Computed values

| Crystal | Space group | Theory | Remark | FePt4–FePd4 mixing energy (I4/m endmembers as reference) [meV per atom] |
|---|---|---|---|---|
| FePd2Pt2 | #8 | LDA | doubtful: it includes the strain energy of another functional's geometry | -12.54 |